Calculated properties

Q: What does HSE give for a Si vacancy near the interface of coherently strained Si<sub>0.75</sub>Ge<sub>0.25</sub> on a Si(001) substrate (0.7 Å into the Si from interface 1, at a site bonded to 4 Si) (remark: one site in one model; a nearby site is lower; a lower state of another sort isn't counted; this method missed its lab check; includes rebonding)?
A: The vertical charge transition level above the Si<sub>0.75</sub>Ge<sub>0.25</sub> VBM (charge -1 → -2) is 0.96 eV, the reorganization energy in the final charge state, q = -1 → -2 is 0.42 eV, the vertical charge transition level above the Si<sub>0.75</sub>Ge<sub>0.25</sub> VBM (charge -2 → -1) is 0.45 eV, the reorganization energy in the final charge state, q = -2 → -1 is 0.09 eV and the offset ΔQ of the potential energy minima in the configuration coordinate diagram, -1/-2 is 6.1 amu^½ Å.